First-principles data

monoclinic MgZn2O3 (C2, #5), ordered C2 structure with 50% unlike-atom pairs by MACE-MPA-0 (machine-learned potential) => total energy with respect to the C2 configuration with 56% unlike-atom pairs 1.152 meV atom⁻¹